1. InGaSSe (space group P3m1), nanosheet, layer number N = 1: LDA conduction-band effective mass 0.19 mₑ
2. Co2ZrSi2 (space group I4/mmm), (100) surface, 5.6 Å film: PET-OMat-S (machine-learned potential) γ_surf 2.4 J m-2
3. LaSb2 (110) (space group Cmce), 8.9 Å thick film: WC (remark: doubtful: it includes the strain energy of another functional's geometry) γ_surf 1.0 J m-2
4. NiClBr (space group R3m), nanosheet, 2L: LDA+U maximum site-projected spin moment 1.659 Bohr magnetons
5. Cs3LaLu2S6 (space group C2/m): r²SCAN calculated energy gap 2.6 eV
6. GaAl2PAs2 (11-20) (space group P3m1), 5.9 Å thick film: LDA E_vac − E_VBM 5.6 eV
7. ZnSO4 (100) (space group I-4), 5.0 Å thick film: HSE06@PBE E_vac − E_VBM 9.6 eV
8. MgAg3, (100) surface slab, approximately 8 Å thick, with Cd on the outermost Mg sites: LDA (remark: doubtful) N(E) within ~0.2 eV of EF 0.317 states/eV per atom
9. HfTa2C3 (001) (space group Cmcm), 6.7 Å thick film: rev-vdW-DF2 N(E) within ~0.2 eV of EF 0.239 states/eV per atom
10. GaTe (space group R3m), nanosheet, 2L: HSE06@PBE (remark: doubtful) conduction band minimum below the vacuum level 3.8 eV
11. PtPdSi2 (010) (space group Pmc2_1), 12.2 Å thick film: revPBE electron work function 4.5 eV
12. PbSnOF2 (space group Pmmn): SevenNet-0 (machine-learned potential) volume per atom 19 Å³ per atom
13. α-cristobalite SiO2 (space group P41212), (001) surface, 8.8 Å film: PW91 E_vac − E_VBM 8.2 eV; vs measured: SiO2 (amorphous): ionisation energy = 9.4 eV
14. Pd2Ni3 (space group C2/m): EAM (force field) (remark: without LO-TO splitting) ω_max(Γ) 258 cm^-1
15. GeAs3 (space group Im-3m): PBE (remark: doubtful: the cell and its end members may not have kept one structure) enthalpy of mixing ΔH_mix with respect to pure Pm-3m germanium and Pm-3m arsenic -42.00 meV atom⁻¹
16. HfTiN (space group Pmn2_1), neutral vacant Ti site, 24-site supercell, all Δμ = 0 relative to the elemental phases: PBE defect formation energy 3.6 eV
17. In2MnFeO6 (space group P-6m2), Sn replacing In, x_Sn = 12.5%: PBE (remark: not the ground state) N(E) within ~0.4 eV of EF 0.217 states/eV per atom, spin polarization P close to the Fermi level -46.75 %, net spin magnetic moment per cell 34.02 Bohr magnetons, maximum site-projected spin moment 3.591 Bohr magnetons
18. MgCd3Se2TeS (space group Pm): LAK (remark: doubtful: it includes the strain energy of another functional's geometry) ΔE_mix vs. Pm MgCd3Se2Te2 and Pm MgCd3Se2S2 7.707 meV atom⁻¹
19. YScInN3 (space group Imm2): PBE (remark: without LO-TO splitting) ω_max(Γ) 516 cm^-1
20. AlN (110) (space group F-43m), 4.6 Å thick film: PBE+D3(BJ) (remark: doubtful: it includes the strain energy of another functional's geometry) γ_surf 2.8 J m-2
21. PtNiAl3 (space group Cm), Si replacing Al (next to 6 Al, 2 Ni and 3 Pt), 1-in-18 doping, with -0.5% equibiaxial strain parallel to (11-20): PET-OMat-S (machine-learned potential) energy of substitution 0.5 eV
22. PbTiO3 (space group Cmm2), In replacing Ti, -0.5% equibiaxial strain parallel to (110), In doping level 16.7%: PBEsol unit-cell parameter a 5.453 angstrom, b-axis length 5.570 angstrom, lattice parameter c 4.172 angstrom, doped-site bond distance d_avg, averaged over the 5 nearest neighbours 2.101 angstrom, atomic volume change ΔΩ/Ω0 1.357 %
23. ordered In0.5Al0.5N (110) (space group I-42d), 5.0 Å thick film: PET-MAD-S 1.6+D3(BJ) (machine-learned potential) γ_surf 2.2 J m-2
24. PdSeO3 (space group P2_1/m): GLLB-SC (remark: doubtful) conduction-band effective mass 3.92 mₑ